Computed values

crystal	space group	case	functional	work function [eV]
Al₅Ti₂Zr (100)	I4/mmm	-	r2SCAN meta-GGA	4.21
CuCoLa₃ (121)	P1̄	spin-unpolarized	r2SCAN meta-GGA	2.85
antiperovskite ZnCo₃N (111)	-	-	r2SCAN meta-GGA	5.24
NiAs-type CrSe	P63/mmc	(20-23) surface	r2SCAN meta-GGA	4.15
HfCu4Si2	P42/mnm	(001) surface	r2SCAN meta-GGA	4.69
Zn₇Hf₆ (011̄5)	R3̄m	-	r2SCAN meta-GGA	3.64
Zr4MnCu	I422	(112) surface	r2SCAN meta-GGA	3.76
Ba2ScO4	I4/mmm	(001) surface	r2SCAN meta-GGA	4.05